DD-RSH-CAM predicts that Cl at the N position (ClN) in orthorhombic tritantalum pentanitride (8f site, 3-fold Ta coordination, ⟨d⟩ = 2.01 Å) has a shortest Cl–Ta separation, defect charge +2 of 2.45 angstrom and a distance of the Cl atom from the lattice site, charge +2 of 0.91 angstrom.